We ran DFT-HSE06 on Pb2AlTaO6 (space group Fm-3m, #225) and found that its formation energy from the elements is -2.23 eV atom⁻¹.